## the reaction CH3C(O)2CHC(CH3)O* → acac* + O* on Ru(10-11), acac: acetylacetonate
RPBE//rev-vdW-DF2 results
remark: not checked against measurements
surface reaction energy ΔE, each adsorbate in its own cell: -0.90 eV